Simulation summary

initially unpassivated AlN(10-10) with fluorine adsorbed to an areal density of 8.6 atoms/nm², reaction 1/2 F2(g) → F(surface), 0.93 nm² surface cell by HSE06//r²SCAN+rVV10 (remark: not checked against measurements; a rebuilt layer, which a real surface needn't reach) => mean reaction energy between 6.5 nm⁻² and this coverage -3.24 eV
Ta(110) slab, initially bare, with Cl surface coverage of 1.1 atoms per square nanometre, reaction 1/2 Cl2(g) → Cl(surface), 0.92 nm² surface cell by rev-vdW-DF2//r²SCAN+rVV10 (remark: r2SCAN+rVV10 missed its lab check) => integral reaction energy at this coverage, averaged from zero coverage -3.36 eV
Co(0001) slab, initially bare, with H surface coverage of 14.3 atoms per square nanometre, reaction 1/2 H2(g) → H(surface), 0.63 nm² surface cell by r²SCAN+rVV10 (remark: this method missed its lab check) => integral reaction energy at this coverage, averaged from zero coverage -0.56 eV, mean reaction energy between 9.5 nm⁻² and this coverage -0.46 eV
initially bare GaAs(110), after adsorbing 4.4 O per nm², reaction H2O(g) → O(surface) + H2(g), 1.35 nm² cell by HSE06//r²SCAN+rVV10 (remark: r2SCAN+rVV10 missed its lab check on metals; a rebuilt layer, which a real surface needn't reach) => integral reaction energy at this coverage, averaged from zero coverage 0.21 eV
initially bare ZrN(100), after adsorbing 19.1 H per nm², reaction H(g) → H(surface), 0.84 nm² cell by RPBE//r²SCAN+rVV10 (remark: not checked against measurements; a rebuilt layer, which a real surface needn't reach) => integral reaction energy at this coverage, averaged from zero coverage -2.22 eV
rearranged form of bare C54-TiSi2(001), after adsorbing 15.3 O per nm², reaction 1/2 O2(g) → O(surface), 1.57 nm² cell by r²SCAN+rVV10 (remark: not checked against measurements; a rebuilt layer, which a real surface needn't reach) => integral reaction energy at this coverage, averaged from zero coverage -4.32 eV, mean reaction energy between 11.5 nm⁻² and this coverage -4.63 eV
originally adsorbate-free (001) facet of anatase TiO2 after an uptake of 10.9 HCl per nm², reaction HCl(g) → HCl(surface, split or whole), 1.28 nm² surface cell by RPBE//r²SCAN+rVV10 (remark: not checked against measurements; a rebuilt layer, which a real surface needn't reach; the starting surface has a lower form) => integral reaction energy at this coverage, averaged from zero coverage -0.48 eV, mean reaction energy between 7.0 nm⁻² and this coverage -0.19 eV
initially clean, unterminated 4H-SiC(11-20) after adsorbing 7.5 nm⁻² of I, reaction I(g) → I(surface), 1.07 nm² surface cell by r²SCAN+rVV10 (remark: this method missed its lab check on metals) => integral reaction energy at this coverage, averaged from zero coverage -2.23 eV
Cl-covered buckled-dimer Si0.5Ge0.5(100)-p(2×2) (1.6 Cl per nm², starting from the bare surface), reaction HCl(g) → Cl(surface) + 1/2 H2(g), 1.23 nm² surface cell by HSE06//r²SCAN+rVV10 (remark: r2SCAN+rVV10 missed its lab check on metals; one random arrangement of the alloy) => integral reaction energy at this coverage, averaged from zero coverage -1.40 eV
F-capped α-cristobalite SiO2 (101) facet (4.9 F per nm²) further modified by swapping out single O atoms for 2 F each at a density of 1.8 swaps per nm², reaction O(surface) + 2 HF(g) → 2 F(surface) + H2O(g), 1.63 nm² surface cell by rev-vdW-DF2//r²SCAN+rVV10 (remark: not checked against measurements) => integral reaction energy at this coverage, averaged from zero coverage -0.76 eV, mean reaction energy between 1.2 nm⁻² and this coverage -0.79 eV
initially bare Rh(111), after adsorbing 24.1 O per nm², reaction H2O(g) → O(surface) + H2(g), 0.75 nm² cell by RPBE//r²SCAN+rVV10 (remark: r2SCAN+rVV10 missed its lab check; a rebuilt layer, which a real surface needn't reach; r2SCAN+rVV10's magnetism here may be an artefact) => integral reaction energy at this coverage, averaged from zero coverage 1.56 eV
W(100) slab, initially bare, with F surface coverage of 20.0 atoms per square nanometre, reaction 1/2 F2(g) → F(surface), 0.80 nm² surface cell by r²SCAN+rVV10 (remark: this method missed its lab check; a rebuilt layer, which a real surface needn't reach; r2SCAN+rVV10's magnetism here may be an artefact) => integral reaction energy at this coverage, averaged from zero coverage -4.10 eV, mean reaction energy between 15.0 nm⁻² and this coverage -2.92 eV